First-principles data

Formula & Space group & Method & Result \\
\hline
Ni3AlSn & P-3m1 & r²SCAN & E$_{f}$ -0.37 eV/atom \\
Cu$_{2}$ZnGeTe$_{3}$S & Cm, #8 & r²SCAN+rVV10 & magnetic moment 0.00 μB/atom \\
MgGe$_{2}$Se$_{5}$ & Pnma, #62 & r²SCAN+rVV10 & E$_{f}$ -0.57 eV/atom \\
In$_{2}$WN$_{4}$ & P2$_{1}$/c, #14 & r²SCAN & calculated min. direct gap 2.52 eV \\